Simulation summary

RbCuMnN2 (P-4m2), at 4.5 GPa | PBE | change in volume: -6.037 %
Zr4CAs4 (I4/mmm), at 0.5 GPa | PBEsol | change in volume: -0.594 %
HfZr2GeO8 (P-4m2), at 12 GPa | PBEsol | change in volume: -5.580 %
YLuAl2O6 (P-3m1), at 10 GPa | PBEsol | change in volume: -4.627 %
ScCdInO4 (No. 160), at 10 GPa | PBEsol | change in volume: -5.802 %
Cs2CdS2O6 (No. 166), at 3 GPa | PBEsol | change in volume: -6.794 %
ilmenite-type NaBiO3, at 3 GPa | PBE | change in volume: -5.001 %
SrAl2PbO6 (No. 123), at 6 GPa | r2SCAN | change in volume: -3.462 %